At the PBEsol on HSE06 geometries level, the Mg_Zr-Ta_Zr associate in monoclinic ZrO2 (charge 0, spin 1/2, about C1 symmetry, nucleus: Ta with 7 O at 1.87 to 2.29 Å, part of the defect, 4.26 Å from the atom with the most spin) (remark: this charge is never the stable one) shows a net spin on the atom (in its Voronoi cell) of -0.001 electrons.
According to harmonic transition-state theory on r²SCAN+rVV10//rev-vdW-DF2, the elementary step TiBr4(ads) + SiI3(ads) → TiBr3(ads) + SiBrI3(ads) on Si-terminated C49 TiSi2(021) (a < c < b axis setting) (remark: the same calculation in rev-vdW-DF2 missed its lab check on barriers; an adsorbed state has a lower form, perhaps behind a barrier; the surface itself rearranges; an adsorbate has partly split; close to its periodic image, so may depend on the cell's size; only an estimate, as no saddle converged; further bonds break past the saddle) has a log10 of the forward rate constant in s⁻¹ (200 °C, per site at unit coverages) of 4.0, a log10 of the forward rate constant in s⁻¹ (300 °C, per site at unit coverages) of 5.4 and a log10 of the forward rate constant in s⁻¹ (400 °C, per site at unit coverages) of 6.4.
At the RPBE on r²SCAN+rVV10 geometries level, a short-circuited TiN(111)/ZrO2(001)/TiN(111) capacitor with a polar Pca2_1 film and Ti-terminated electrodes (8 cation planes thick, rock-salt TiN strained to fit the film, abrupt single-domain model, polarization counted from cubic fluorite, with 1/2 O added for each outermost cation at its top interface) (remark: not checked against measurements; a band edge is near the Fermi level in r2SCAN+rVV10, so carriers may spill into the film; electrons in the film probably pin an interface's barrier) shows a difference between the polarities in the two interfaces' mean electron barrier (polarized up minus down) of 0.20 eV.
At the HSE06 ΔSCF on r²SCAN+rVV10 geometries level, a Cl atom (bonded to Al of the surface) of reacted Si2Cl6 (split into Cl4Si2 (on Al and N) and 2 × Cl (on Al)) on bare AlN(10-10) surface (surface coverage 1.08 nm⁻²) (remark: its lab check passed, but had no case like this; other products may be lower) shows a core-level Cl 2p3/2 binding energy (from the vacuum level of the adsorbate-free surface, calibrated to one measured line) of 202.77 eV.
At the HSE06 ΔSCF on r²SCAN+rVV10 geometries level, a surface Cu atom (bonded to H and O; 0.8 Å below the adsorbate-free surface's top heavy atom) beside reacted SiH3(NiPr2) (split into C6H16NSi (on Cu and O) and H (on Cu)) on bare Cu2O(111) (coverage 0.81 per nm²) (remark: its lab check passed, but had no case like this; another termination may be more stable; the surface is metastable, as it has a lower form; includes a rearrangement of the slab; other products may be lower; less sure for a transition metal in a compound) shows a core-level Cu 2p3/2 binding-energy shift (relative to the substrate's own line) of 0.57 eV.
According to HSE06 on r²SCAN geometries, interstitial Mn in a-SiCN:H with 39 at.% H (in charge state +3, EF = (E_VBM + E_CBM)/2, averaged over the most favourable site per cell) (remark: not checked against measurements; the glass is a bond-switching model; charge or spin leaves the guest in some cells; an electronic state is unsure; the glass settled further in some cells) has a solution energy (against a free Mn atom) of 2.97 eV.
According to rev-vdW-DF2, the decomposition of Si3H8* to SiH3SiH2SiH2* + H* over silicon-terminated NbSi2(10-12) with preadsorbed iodine (5.2 atoms/nm²) (lateral cell area: 1.53 nm²) (remark: this method missed its lab check on clean surfaces' barriers; the layer rearranges into a higher form than its reference, and a lower one may exist; the surface itself rearranges; no saddle, as the path falls straight to the products) has an energy of the proposed path's top above the separately adsorbed products of 0.70 eV.
According to ωB97M-V//r²SCAN+rVV10, the reaction OH* + H2S → SH* + H2O (surface group's replacement) on hydroxylated wurtzite ZnO(0001), with 5.6 bridging OH per nm² (1.08 nm² cell) (remark: not checked against measurements; the polar slab has an unscreened field) has an adsorption energy before reaction (negative if bound) of -0.41 eV and a reaction energy (from the separated reactants to the separated products, at the best site found) of -0.64 eV.
At the DD-PBE0 on HSE06 geometries level, the Mg_Zn-W_In associate in InGaZnO4 (indium gallium zinc oxide) (P2/m, no. 10) (Ga and Zn ordered in rows, charge +1, spin 1, on the In site with 6 O at a mean 2.19 Å, about C1 symmetry, nucleus: Ga with 5 O at 1.86 to 2.16 Å, 3.6 Å from the atom with the most spin) (remark: sensitive to the k-mesh) shows a quadrupole coupling eQVzz/h of ⁶⁹Ga of 16.9 MHz and a net spin on the atom (in its Voronoi cell) of 0.002 electrons.
At the r2SCAN level, an O atom (bonded to 1 Ga and 2 Zn; 3.41 Å from the defect) at an O vacancy (charge +2; the missing O was bonded to 1 Ga and 3 Zn; nearest metals Ga at 2.1 Å, Zn at 2.3 Å, Zn at 2.4 Å, Zn at 2.5 Å and Zn at 3.2 Å) in amorphous Ga-Zn oxide (Ga:Zn = 1:2) (remark: not checked against measurements; a learned potential made the glass; without the cell's charged background, about 0.2 eV higher per unit of positive charge; with the core hole its sign may differ) shows an initial-state O 1s binding-energy shift (relative to its element's mean in the defect-free film) of 0.52 eV and an initial-state O 1s binding-energy shift (relative to the same atom without the defect) of 0.23 eV.
At the r²SCAN+rVV10 level, single Pb atom on S-deficient freestanding monolayer GaS, one S atom removed from the top surface (remark: this method missed its lab check) shows a binding energy (at its deepest site, against the free atom, positive if bound) of 2.46 eV, an energy relative to the free atom (at the transition state for passing through) of 0.83 eV, an energy relative to bulk Pb (at its deepest site) of 0.64 eV, an energy relative to bulk Pb (at the transition state for passing through) of 3.93 eV, an energy relative to an adatom on the pristine sheet (at its deepest site) of -1.71 eV and an energy relative to an adatom on the pristine sheet (at the transition state for passing through) of 1.58 eV.
According to PBEsol on HSE06 geometries, the N_O-H_i associate in hexagonal La2O3 (charge +1, spin 1/2, on the O site with 6 La at a mean 2.73 Å, about C1 symmetry, nucleus: La with 6 O at 2.32 to 2.76 Å and 1 N at 2.80 Å, 2.8 Å from the atom with the most spin) (remark: this charge is never the stable one; another electronic state than HSE06's) has a net spin on the atom (in its Voronoi cell) of 0.014 electrons.
According to ωB97M-V without VV10//ωB97X-D3(BJ), gaseous As(SMe)3 (name: tris(methanethiolato)arsine) has a dipole moment of 0.75 D.
At the r2SCAN level, an O atom (bonded to 1 In and 4 Zn at 2.00 to 2.17 Å) in amorphous indium-zinc oxide (1:5 In:Zn) (pristine, quenched model 3) (remark: such values missed their lab check; a learned potential made the glass; the sign means little, as η is near 1) shows a quadrupole coupling C_Q of ¹⁷O of -2.11 MHz and a field-gradient asymmetry η of 0.92.
At the r²SCAN on HSE06 geometries level, the Ta_Hf-Zr_Hf associate in HfO2 (hafnium oxide) (Pca2_1, no. 29) (charge -1, spin 1, about C1 symmetry, nucleus: O with 2 Hf at 2.11 to 2.15 Å, 1 Ta at 2.18 Å and 1 Zr at 2.24 Å, 2.18 Å from the atom with the most spin) (remark: the electron may be partly the host's own) shows a quadrupole coupling eQVzz/h of ¹⁷O of -1.75 MHz and a net spin on the atom (in its Voronoi cell) of 0.079 electrons.
At the r²SCAN on HSE06 geometries level, the Al_Zr-Ta_Hf associate in HfZrO4 (hafnium zirconium oxide) (Pc, no. 7) (polar orthorhombic phase, Hf and Zr in alternate (001) planes, charge +1, spin 1/2, about C1 symmetry, nucleus: Hf with 7 O at 2.01 to 2.32 Å, 2.32 Å from the atom with the most spin) (remark: a lower, rearranged state exists) shows a net spin on the atom (in its Voronoi cell) of -0.007 electrons.
At the rev-vdW-DF2 level, the reaction HI* → H* + I* on Ru(0001) precovered with 1.3 dmpd per nm² (1.59 nm² cell, dmpd: 2,4-dimethylpentadienyl) (remark: not checked against measurements; an adsorbed state may be short-lived) shows a reaction energy (each species adsorbed separately) of -2.26 eV.
At the ωB97M-V/SMD//B3LYP-D4 level, the second transition state for Mo–O bond breaking in MoO3 wet etching by aqueous F⁻ (cluster model MoO2(OH)-OMoO2OH) (2 further explicit waters, etchant at 1 mol/L, a path on which the metal first binds the new group; at this point: Mo-O breaks and H transfer) shows a Mo-O Wiberg bond order (bond to the leaving group) of 0.12, an intrinsic atomic orbital charge on the central Mo of 1.91 e and an intrinsic atomic orbital charge on the leaving O of -0.73 e.
At the r²SCAN+rVV10//rev-vdW-DF2 level, Ta(CH3)3Cl2* on TaSi2(10-12) (Si-terminated) with 13.8 H per nm² pre-adsorbed (lateral cell area: 1.53 nm²) (remark: the same calculation in rev-vdW-DF2 missed its lab check on clean surfaces; it binds differently on the clean surface) shows a change in adsorption energy from the clean surface (positive if weaker) of 0.64 eV.
At the harmonic transition-state theory on rev-vdW-DF2 level, the dissociation of adsorbed CH3OH to adsorbed CH3 and OH on the Mo(110) surface with CO preadsorbed at a coverage of 7.1 nm⁻² (lateral cell area: 1.12 nm²) (remark: this method missed its lab check on clean surfaces' barriers; a lower path, on which other bonds change too, may exist) shows a log10 of the forward rate constant in s⁻¹ (200 °C) of 1.6, a log10 of the forward rate constant in s⁻¹ (300 °C) of 3.8, a log10 of the forward rate constant in s⁻¹ (400 °C) of 5.3 and a log10 of the backward rate constant in s⁻¹ (300 °C, per site at unit coverages) of -8.8.
According to r²SCAN+rVV10//rev-vdW-DF2, NiI2* → NiI* + I* on the Al-terminated NiAl(100) surface (remark: this method puts whole depositions too far uphill) has a reaction energy (each species adsorbed separately) of -0.12 eV.
At the PBEsol on HSE06 geometries level, Al on Ga's site next to Ca on Ga's site in β-Ga2O3 (C2/m) (charge 0, spin 1/2, on the Ga site with 6 O at a mean 2.00 Å and the Ga site with 6 O at a mean 2.00 Å, about C1 symmetry, nucleus: Al with 6 O at 1.88 to 1.96 Å, part of the defect, 1.96 Å from the atom with the most spin) (remark: the isotropic part lacks core polarization) shows an isotropic ²⁷Al hyperfine coupling a of -12.4 MHz and an axial ²⁷Al hyperfine coupling b (A∥ = a + 2b) of 0.66 MHz.
At the r2SCAN level, planar-constrained hexagonal h-GaN with 8.33% of the cations replaced by Mg and 8.33% by Ge (unstressed, disorder represented by a single Ga40Mg4Ge4N48 quasirandom cell) (remark: not checked against measurements) shows an energy relative to the wurtzite phase of 441.9 meV per formula unit.
At the r2SCAN level, a Zn atom (bonded to 4 O; 3.98 Å from the defect) at an O vacancy (charge +2; the missing O was bonded to 1 In, 1 Ga and 1 Zn; nearest metals Ga at 1.9 Å, Zn at 2.0 Å, In at 2.6 Å, Ga at 3.3 Å and Ga at 3.3 Å) in amorphous In-Ga-Zn-O (In:Ga:Zn = 2:1:2) (remark: such values missed their lab check; a learned potential made the glass; includes a lasting rearrangement of the glass) shows a quadrupole coupling C_Q of ⁶⁷Zn of 17.7 MHz and a field-gradient asymmetry η of 0.58.
At the B2GP-PLYP-D3(BJ)//ωB97X-D3(BJ) level, the gas-phase dissociative electron attachment e⁻ + SeMe(OSiMe3) → SeMe⁻ + OSiMe3 (remark: not checked against measurements) shows a thermochemical threshold energy at 0 K of 1.18 eV.
According to r2SCAN, an unsupported (100) film with a thickness of 1.76 nm, made of intermetallic Nb3Al (Pm-3n, no. 223) (13 atomic layers thick, with two Al/Nb-terminated surfaces) (remark: this method missed its lab check on elements' work functions; magnetic here, unlike the bulk, perhaps spuriously) has a work function of 4.18 eV.
According to vdW-DF2, pyridine adsorbed on bare tetragonal W2N(001), of the β-Mo2N type (intact molecule, surface coverage 0.68 nm^-2) (remark: the surface is metastable, as it has a lower form) has a shortest bond from adsorbate N to surface W of 2.14 Å.
At the r2SCAN level, tin-doped AlAs (F-43m) with a dopant concentration of 6.8×10²⁰ atoms/cm³ (3.12% of the aluminum replaced) (periodically repeated neutral dopants, lattice constants fixed at the undoped r2SCAN values, no SOC) (remark: the same calculation in HSE06 missed its lab check; its carriers are neither clearly free nor bound) shows a calculated change in the band gap on doping (between the host-like band edges) of -0.014 eV.
At the DD-r²SCAN level, a Rh_Ga center in GaP (gallium phosphide) (net spin moment: 0 μB for charge +2, 1 μB for charge +1) (remark: such values missed their lab check) shows an emission width at 0 K (electron capture at charge +2) of 0.16 eV.
At the DD-r²SCAN level, the Ga_Al-V_O associate in sapphire (Al2O3) (net spin moment: 0 μB for charge 0, 1 μB for charge -1) shows a mass-weighted displacement ΔQ between the charge states (0/-1) of 3.04 amu^½ Å and a largest displacement of an atom between the charge states (0/-1) of 0.29 Å.
At the RPBE//rev-vdW-DF2 level, the reaction Ni(dmap)2(g) → Ni(s) + Hdmap(g) + CH3N(CH3)CH2C(CH3)O(g) (Hdmap: 1-dimethylamino-2-propanol, dmap: 1-dimethylamino-2-propoxide) (remark: this method missed its lab check, putting depositions too far uphill) shows an electronic reaction energy of -0.57 eV, a reaction free energy with each gas at 1 bar (200 °C) of -1.83 eV, a reaction free energy with each gas at 1 bar (300 °C) of -2.08 eV and a reaction free energy with each gas at 1 bar (400 °C) of -2.32 eV.
According to HSE06, Al on C's site next to a vacancy of C in C (Fd-3m) (charge -2, spin 1/2, about C2h symmetry) has a net spin on all the Al atoms of 0.02 electrons and a net spin on all the C atoms of 0.98 electrons.